| Formula | Case | Functional | Remark | Binding energy relative to interstitial H 5.2 Å into amorphous Al2O3, bound positive, midgap Fermi level of amorphous InGaZnO4 [eV] |
|---|---|---|---|---|
| Si_Al with added H near the a-Al2O3/a-InGaZnO4 interface | 0.9 Å into the amorphous Al2O3 from interface 1 | r²SCAN | one site in one model; the passivant doesn't stay bonded at the defect; binding against interstitial H probably comes from the glass's unlike sites, not an attraction; not checked against measurements | 0.41 |